Computed values

According to r2SCAN, SrPd₂Al (No. 62) has a formation energy per atom of -0.72 eV per atom.
According to r²SCAN+rVV10, Sc₃AsTe₂ (No. 166) has a weighted surface energy of the Wulff shape of 0.96 J/m2, an area fraction of the dominant facet family in the Wulff shape of 44 %, a Wulff shape flatness of 1, an elongation of the Wulff shape of 1.08, an equilibrium crystal shape (ECS) sphericity Ψ of 0.92 and an E_f of a 5 nm nanoparticle of -1.311 eV per atom.
At the r2SCAN level, γ-MoC shows an A({0001})/A_total from the Wulff construction of 3.2 %.
At the PBEsol level, CaAlTaO5 (C2/c) shows a computed minimum vertical gap between the valence and conduction bands of 4.04 eV.
According to HSE06, Sr₂GaTaO₆ (No. 87) has a computed minimum vertical gap between the valence and conduction bands of 5.69 eV.
According to r2SCAN, the cubic SrGeO₃ (211) surface has an ionization energy (IE) calculated with a semilocal XC functional of 6.64 eV and an electron affinity Eea calculated with a semilocal XC functional of 5.69 eV.
According to r²SCAN+rVV10, MgCdPo₂ (No. 160) has a formation energy per atom of -0.51 eV per atom.
According to r²SCAN+rVV10, GdAgTe₂ (No. 113) has a magnetic moment of 0.00 μB per atom.
According to r2SCAN, HfZr₃N₂ (No. 164) has a modulus of rigidity (G) of 82 GPa and a Young's modulus (Y) of 210 GPa.
At the PBEsol level, TiNbC₂ (No. 166) shows a modulus of rigidity (G) of 212 GPa and a Young's modulus (Y) of 512 GPa.
At the r2SCAN level, the Pd₃PtBi₄ (111̄) surface (No. 8) shows a surface energy σ of 0.58 J/m2.
At the r2SCAN level, Cu₂CoO₅ (No. 15) shows a crystal density of 5.91 g/cc, an energy relative to the most stable decomposition products of 101 meV atom⁻¹ and a cohesive energy per atom of 4.05 eV per atom.
According to PBEsol+U+V, NdCrO₃ (No. 62) (element: Cr) has a mean linear-response U of 6.45 eV, an average intersite interaction V with the ligands from linear-response theory of 0.92 eV and a d character of the VBM (PBEsol+U+V) of 17 %.
At the r2SCAN level, Rh₅Ga₂Al (No. 55) shows an rms Fermi velocity of 2.63 10⁵ m/s, an unscreened plasma frequency along a of 2.83 eV, a plasma frequency along the b axis of 2.08 eV and a ħω_p,c of 3.31 eV.
According to r2SCAN, Pt7Ag (Fm-3m) has an incompressibility of 250 GPa.
At the r2SCAN level, Ni₅IrIn₃PbSn₂ (No. 25) (remark: the magnetic order is undecided) shows a magnetic moment of 0.00 μB per atom.
According to r2SCAN, Sr₈Pa₃IrF₄₄ (No. 1) (nonmagnetic calculation) has a volume of 14.9 A^3/atom.
At the r2SCAN level, trirutile Cr₂MoO₆ shows a magnetic moment of 0.00 μB per atom.
According to RPBE, the MnNi₄Zn₃ (011̄8) surface (No. 166) has a ΔE_H (RPBE) of -0.56 eV, a ΔE_S (RPBE) of -2.03 eV and a ΔE_H* − ΔE_S* (RPBE) of 1.48 eV.
At the r2SCAN level, BaAl2Si2 (Pnma) shows a formation energy per atom of -0.37 eV per atom.
At the the study of a defect (r²SCAN+rVV10, against HSE06's band edges) level, a Liᵢ center in Ag₂CdGeTe₃Se (No. 8) shows a formation energy of the defect with the Fermi level at mid-gap, under growth conditions that favour it of 0.69 eV and an interstitial formation energy at mid-gap (elemental reference) of -1.36 eV.
At the r²SCAN+rVV10 level, SrScBi (I4/mmm) shows a formation energy per atom of -0.83 eV per atom.
At the r2SCAN level, Au₂Ge (No. 60) shows a volume of 18.9 A^3/atom.
According to r2SCAN, Ba₃Fe₃N₅ (No. 2) has a volume of 16.9 A^3/atom.
At the an optimally tuned hybrid (PBE-based) level, In₂Ti₂O₇ (No. 227) shows a tuned percentage of short-range HF exchange of 21.1 % and a spread of the Wannier function used for tuning of 1.28 Å².
According to r²SCAN+U, Sr₂Ti₆O₁₃ (No. 12) has a magnetic moment of 0.00 μB per atom.
According to r2SCAN, SrNdCuGaO5 (Cm) (remark: 4f moments left out) has a highest magnetic moment on any atom of 0.51 μB, a saturation magnetisation μ_0M_s of 0.00 T and an energy by which FM order is favored over the best competing order of -91 meV per magnetic atom.
According to HSE06, CaCoGe₂O₆ (No. 15) has a volume of 12.1 A^3/atom.
At the r2SCAN level, the SrPdSi (502) surface (No. 198) shows a workfunction of 3.35 eV.
At the the study of adsorption in HSE06 (starting from r²SCAN's structures) level, the (110) surface of GaO (Imm2) shows an adsorption energy E_ads of F at the HSE06 level of 0.58 eV.
At the r2SCAN level, Be₂SnGeAs₄ (No. 82) (anion: As) shows an energy change on hydrolysis to give AsH₃ of -2.23 eV per H₂O.
At the r2SCAN level, the Ta₅GeB₂ (114) surface (No. 140) shows a surface energy σ of 2.99 J/m2.